[DFT (r2SCAN)] Zn4AsPN6 (#8), +2% (010) biaxial strain, out-of-plane dimension fixed: lowest optical phonon at the zone centre (negative if imaginary) = 122.2 cm⁻¹, mean electronic relative permittivity = 5.491, long-wavelength refractive index (mean over directions) = 2.343
[SevenNet-l3i5 (machine-learned potential)] intermetallic Pd3Ag3Sn2 (#187): lowest optical phonon at the zone centre (negative if imaginary) = 33.71 cm⁻¹